First-principles data

Within r²SCAN shifted to the HSE06 gap, MnIn2Zr2S6 (C2/m) is found to have a n$_b$(589 nm) of 3.68, a n(589 nm) at 7° from the a axis of 3.76 and a refractive index at 589 nm approximately along c* of 4.26. Within DFT-r2SCAN, tetragonal Ti$_5$AlSb$_2$ (I4/mcm) is found to have a density of states at the Fermi level with spin-orbit coupling of 0.69 per eV per atom. The Mössbauer hyperfine parameters of 119Sn in tetragonal ZrNbSn (I4/mmm) was studied in DFT-r2SCAN, where its Sn isomer shift δ (vs. CaSnO$_3$ or SnO$_2$) equals 1.66 mm/s, its nuclear quadrupole splitting of Sn equals 0.27 mm/s, its zz component of the Sn electric-field-gradient tensor in its principal axis system equals -3.22 ×10²¹ V/m² and its EFG asymmetry parameter η at the Sn site equals 0.00. Within r²SCAN+U+rVV10, K3Mn2Br2Cl5 (I4/mmm) is found to have an average QTAIM atomic volume of K of 22.2 Å^3, an average QTAIM atomic volume of Mn of 11.0 Å^3, an average QTAIM atomic volume of Br of 45.0 Å^3 and an average QTAIM atomic volume of Cl of 29.4 Å^3. Within r²SCAN+U, orthorhombic Ba$_3$FeF$_9$ (Pnma) is found to have a volume per atom of 16.5 Å³ per atom. orthorhombic Sr$_6$In$_5$Al (Cmmm) was studied in DFT-r2SCAN (remark: metallic, and in good metals electrons carry most of the heat), where its Pugh's ratio B/G equals 1.55, its longitudinal elastic wave velocity (v$_l$) equals 3.49 km/s, its transverse elastic wave velocity v$_t$ equals 2.06 km/s, its average sound velocity equals 2.28 km/s, its T$_D$ equals 212 K and its theoretical minimum κ$_L$ equals 0.41 W m-1 K-1. orthorhombic ordered W$_{1.5}$Mo$_{1.5}$B$_2$ (Amm2) was studied in DFT-r2SCAN, where its unscreened free-electron (Drude) plasma energy equals 5.87 eV, its unscreened plasma energy (minimum over polarisation directions) equals 5.33 eV, its plasmonic figure of merit −ε′/ε″ at 633 nm equals 0.48, its solar absorptivity of the opaque material equals 33 %, its light transmittance τ$_v$ of a 10 nm layer equals 22 % and its width of the hyperbolic region equals 0.00 eV. tetragonal NbCo$_2$Pd (P4/mmm) was studied in DFT-r2SCAN, where its imaginary part of the interband dielectric function at 0.5 eV equals 17, its imaginary part of the interband dielectric function at 0.75 eV equals 20, its imaginary part of the interband dielectric function at 1 eV equals 27, its imaginary part of the interband dielectric function at 1.25 eV equals 31, its imaginary part of the interband dielectric function at 1.5 eV equals 51 and its imaginary part of the interband dielectric function at 2 eV equals 53.